alpha-Mg3Bi2 (P-3m1, no. 164); AM05; calculated energy gap 0.0 eV [experimental value: Mg3Bi2 (amorphous): optical gap 0.42 eV (film, annealed at 200 K, 40.4 at.% Bi, optical absorption)]
orthorhombic CsGdHgSe3 (Cmcm, no. 63); rVV10 (remark: in its own antiferromagnetic order); magnetic moment per atom 0.0 μB/atom